Within OFR2, iron on the tantalum site (site 2 of 2) in beta-TaBiO4 (25% Fe substitution) (remark: doubtful: the moment doesn't fit the electron count, so bands are partly filled on this k-mesh) is found to have a net spin magnetic moment per cell of 2.043 Bohr magnetons and a highest spin magnetic moment among all atomic sites of 1.978 Bohr magnetons.
A neutral cesium-site vacancy (site 1 of 2) in LaAcCs2S4 (P2/m, monoclinic) (32 atoms per supercell) was studied in HLE17, where its net spin magnetic moment per cell equals 1.021 Bohr magnetons and its highest spin magnetic moment among all atomic sites equals 0.108 Bohr magnetons.
Within DFT (PBEsol), sodium on the calcium site in Nb2Ca2O7 (C2/m, monoclinic) (1 of 6 replaced) is found to have a net spin magnetic moment per cell of 0.998 Bohr magnetons and a highest spin magnetic moment among all atomic sites of 0.107 Bohr magnetons.
Within r2SCAN meta-GGA, a neutral lithium interstitial in GaIn2BP4 (Pm, monoclinic) (32 atoms per supercell) (remark: doubtful: the moment doesn't fit the electron count, so bands are partly filled on this k-mesh) is found to have a net spin magnetic moment per cell of 0.836 Bohr magnetons and a highest spin magnetic moment among all atomic sites of 0.248 Bohr magnetons.
Phosphorus on the sulfur site in Sn3HfS2Se6 (P2/m, monoclinic) (1 of 4 replaced) was studied in MS-B86bl, where its net spin magnetic moment per cell equals 0.926 Bohr magnetons and its highest spin magnetic moment among all atomic sites equals 0.266 Bohr magnetons.
Within HSE06 hybrid DFT, cadmium on the zinc site (6-fold site) in Zn2NiO4 (Imma, orthorhombic) (1 of 8 replaced) is found to have a net spin magnetic moment per cell of 0.002 Bohr magnetons and a highest spin magnetic moment among all atomic sites of 0.041 Bohr magnetons.
Within DFT (PBEsol), Zn substituting for Ge (site 1 of 2) in Ge3N4 (P31c) (1 in 12) is found to have a net spin magnetic moment per cell of 1.987 Bohr magnetons and a highest spin magnetic moment among all atomic sites of 0.382 Bohr magnetons.
Ge substituting for Ga (next to 1 In and 3 Se) in In4Ga2TeSe5 (P3m1) (1 in 6) was studied in r2SCAN meta-GGA (remark: doubtful: the moment doesn't fit the electron count, so bands are partly filled on this k-mesh), where its net spin magnetic moment per cell equals 0.877 Bohr magnetons and its highest spin magnetic moment among all atomic sites equals 0.147 Bohr magnetons.